Calculated properties

Task: estimate the HSE06 on r²SCAN geometries result for a Ga atom (neighbours O at 1.88, 1.92, 2.00 and 2.14 Å; H at 1.60 Å; nearest metal Ga at 3.06 Å; 1.6 Å from the defect) at interstitial H (charge -1; as H on metal; nearest metals Ga at 1.6 Å, Ga at 2.6 Å, In at 2.7 Å, Zn at 2.9 Å and Ga at 3.0 Å) in a-InGaZnO4 (remark: such values missed their lab check; a learned potential made the glass; usually not the lowest form at this charge).
Answer: quadrupole coupling C_Q of ⁷¹Ga -29.1 MHz and field-gradient asymmetry η 0.22